crystal, space group, system, method, remark, ΔE (vs. Pm-3m phase) [meV atom⁻¹]
cubic perovskite potassium metatantalate, -, started as P4mm, r²SCAN, doubtful: the cell's symmetry or starting geometry may have kept it from a lower structure, 0.00
LuF3 (lutetium(III) fluoride), P-3m1, -, PET-OMat-S (machine-learned potential), -, 50.59
Ag3Pd, I4/mmm, -, EAM (force field), -, 2.00
InTi3, Pmmn, -, LDA (VWN), doubtful: it includes the strain energy of another functional's geometry, 2.74